Computed values

rock salt tin(II) selenide in Fm$\bar{3}$m, cubic by DFT (LDA) => longitudinal speed of sound in a polycrystal 4.085 km/s, transverse speed of sound in a polycrystal 2.331 km/s, elastic Debye temperature 261.9 K [experiment: SnSe (Pnma): longitudinal speed of sound 2730 m/s (ultrasonic pulse echo), transverse speed of sound 1250 m/s, or 1.25 km/s (ultrasonic pulse echo); SnSe (orthorhombic, Pnma): Debye temperature 210 K (80 K)]
NiPd in P$\bar{3}$m1, trigonal by DFT-PBEsol => longitudinal speed of sound in a polycrystal 5.146 km/s, transverse speed of sound in a polycrystal 2.347 km/s, elastic Debye temperature 337.2 K
AlRu in Pm$\bar{3}$m, cubic, using the HfRu cell parameters by MACE-MPA-0 (machine-learned potential) => longitudinal speed of sound in a polycrystal 5.002 km/s, transverse speed of sound in a polycrystal 3.175 km/s, elastic Debye temperature 403.7 K
Zn4SnSiO8 in F-43m by SevenNet-l3i5 (machine-learned potential) => longitudinal speed of sound in a polycrystal 5.999 km/s, transverse speed of sound in a polycrystal 2.605 km/s, elastic Debye temperature 392.6 K